ordered NaZn0.75Hg0.25As (I-42m, tetragonal) | PET-OMat-S (machine-learned potential) | E_f -0.34 eV atom⁻¹
YLuZn17 (R3m, rhombohedral) | PBEsol | E_f -0.24 eV atom⁻¹
half-Heusler MnPtSb | PBE | E_f -0.37 eV atom⁻¹
AuTlSe2 (I-4m2, tetragonal) | LDA (remark: doubtful: it includes the strain energy of another functional's geometry) | E_f 0.07 eV atom⁻¹